Calculated properties

Task: estimate the HSEsol result for C3H6N8 (space group P-1, no. 2) (pressurized to 1.5 GPa).
Answer: theoretical band-gap energy 5.18 eV